MnY2O2Se2 (P-4m2, #115) / r²SCAN / mean electron effective mass 2.60 electron masses
YTiP (P4/nmm) / r²SCAN / mean Bader charge (Y) 1.41 e / mean Bader charge (Ti) 0.79 e / mean Bader charge (P) -2.18 e
AgNa2KO2 (Pnnm, #58) / r²SCAN / hole mass (along c) 3.7 m_e / hole mass (along a) 7.8 m_e
ZrU3Rb3S8 (R-3m, #166) / HSE / computed gap of one spin 3.21 eV
Sc3NbPd12 (P4/mmm) / r²SCAN / volume 15.6 Å³ per atom
scandium monosulphide (P63/mmc, #194) / r²SCAN / plasma frequency 3.89 eV / rms Fermi velocity 4.39 ×10⁵ m/s / resistivity times mean free path 15.2 ×10⁻¹⁶ Ω m² / lowest plasma frequency 3.49 eV / highest plasma frequency 4.58 eV / resistivity times mean free path along best axis 10.8 ×10⁻¹⁶ Ω m²
AgInCr2O8·2H2O (P-1, #2) / HSE / computed least direct gap 2.77 eV / computed band gap with spin-orbit coupling 2.74 eV
C13H14ClN5 (P-1) / r2SCAN+rVV10 / bulk modulus 13 GPa